| formula | method | remark | result |
|---|---|---|---|
| gas-phase dissociation MoCp(OH)2 → Mo(OH)2 + Cp | B2GP-PLYP-D3(BJ)//ωB97X-D3(BJ) | not checked against measurements; a ground state's spin is unsure | dissociation energy at 0 K 3.66 eV |
| reaction H$_{2}$* + I* → HI* + H* on Si-terminated Mo$_{3}$Si(110) | harmonic transition-state theory on r²SCAN+rVV10//rev-vdW-DF2 | the same calculation in rev-vdW-DF2 missed its lab check on barriers | lg(k$_{f}$/s⁻¹) at 200 °C, site-normalised, unit coverages 0.5; lg(k$_{f}$/s⁻¹) at 300 °C, site-normalised, unit coverages 2.6; lg(k$_{f}$/s⁻¹) at 400 °C, site-normalised, unit coverages 4.1; 300 °C reverse rate constant per site at unit coverages, log10(k/s⁻¹) 12.7 |